Simulation summary

the reaction 5 Ti(CH3)2Cp2(g) + 9 SiH2I2(g) → Ti5Si3(s) + 10 CpH(g) + 6 SiHI3(g) + 5 C2H4(g) + 6 H2(g) was studied in ωB97M(2) with measured sublimation enthalpies and rev-vdW-DF2's formation energy of the solid (remark: the same calculation in ωB97M-V missed its lab check), where its reaction enthalpy at 298 K equals 7.27 eV.

the reaction Cu(hfac)(vtms)(g) + 1/2 CH3CH2OH(g) → Cu(s) + Hhfac(g) + vtms(g) + 1/2 CH3CHO(g) (Hhfac: hexafluoroacetylacetone (enol), hfac: hexafluoroacetylacetonate, vtms: vinyltrimethylsilane, SiC5H12) was studied in ωB97M-V with measured sublimation enthalpies (remark: this method missed its lab check), where its reaction enthalpy at 298 K equals 0.36 eV.

the reaction Ni(EtCp)2(g) + 5 H2(g) → Ni(s) + 7 C2H4(g) was studied in ωB97M-V with measured sublimation enthalpies (remark: this method missed its lab check), where its reaction enthalpy at 298 K equals 1.41 eV.

the reaction WCl5(g) + 5/2 H2O(g) → W(s) + 5/4 O2(g) + 5 HCl(g) was studied in ωB97M-V with measured sublimation enthalpies (remark: this method missed its lab check), where its reaction enthalpy at 298 K equals 5.92 eV.

Within ωB97M(2) with measured sublimation enthalpies, the reaction Ir(cod)Cp(g) + 2 chd(g) → Ir(s) + 3 C6H6(g) + 7/2 C2H2(g) + 4 H2(g) (chd: 1,3-cyclohexadiene, cod: 1,5-cyclooctadiene) (remark: the same calculation in ωB97M-V missed its lab check) is found to have a reaction enthalpy at 298 K of 7.47 eV.

the reaction Rh(hfac)(CO)2(g) + 9/4 N2H4(g) → Rh(s) + CO2(g) + 4 HCN(g) + 2 CO(g) + 1/4 N2(g) + 6 HF(g) (hfac: hexafluoroacetylacetonate) was studied in ωB97M(2) with measured sublimation enthalpies (remark: the same calculation in ωB97M-V missed its lab check), where its reaction enthalpy at 298 K equals -0.27 eV.